Formula  Symmetry  System  Functional  Remark  Result
SnZnHf2O6  R3  -  MS2  -  calculated VBM–CBM gap 2.84 eV
monoclinic Ba3Sr3Pb2SbGe3  C2  -  r²SCAN  -  ρ 5.670 g/cm^3; ⟨dNN⟩ 3.172 Å; lattice constant a 10.31 Å; cell length b 12.26 Å; c-axis lattice parameter 6.771 Å; β (conventional cell) 102.2 deg
orthorhombic Ni2Cu3  Immm  -  PBEsol  -  incompressibility 193 GPa
trigonal GeC (germanium carbide)  P3m1  20 GPa  PBEsol  -  average volume per atom 11.0 Å³ per atom
Pt2B  P63/mmc  -  HSE06  -  formation energy per atom -0.27 eV per atom
orthorhombic BaAg2SiO3Se  Cmm2  -  PBEsol  -  formation energy per atom -1.53 eV per atom
CdZn6Te7  R3m  -  WC  doubtful: it includes the strain energy of another functional's geometry  formation energy per atom -0.26 eV per atom
monoclinic IrPt2Si4  C2/m  at the lattice parameters of IrPt2Ge4  SOGGA  -  DOS near EF (about ±0.2 eV) 0.272 states/eV per atom